Computed values

C replacing Si near the interface between nitrided SiO2 and the 4H-SiC(11-20) substrate, d = 2.3 Å into 4H-SiC from interface 1
functional: hybrid DFT (HSE06)
remark: one site in one model; shallow levels aren't counted
charge state stable throughout the bandgap of 4H-SiC: 0.00 e